Computed values

Task: estimate the r²SCAN+rVV10, against HSE06's band edges result for Nᵢ in Cd₃Se₂S (space group #9).
Answer: donor level below the CBM 0.59 eV and min(ET − EV, EC − ET) for the deepest defect level 0.59 eV

Task: estimate the r²SCAN+rVV10 result for the (010) facet of MgB₇ (space group #74).
Answer: surface energy σ 2.24 J/m2